First-principles data

δ-WN (space group P-6m2) (at 16 GPa) was studied in PBE (remark: without LO-TO splitting), where its maximum zone-center phonon frequency (no LO-TO splitting) equals 508 1/cm. Within PBE, YInB2N4 (space group Cm) (10 GPa) (remark: without LO-TO splitting) is found to have a maximum zone-center phonon frequency (no LO-TO splitting) of 1351 1/cm.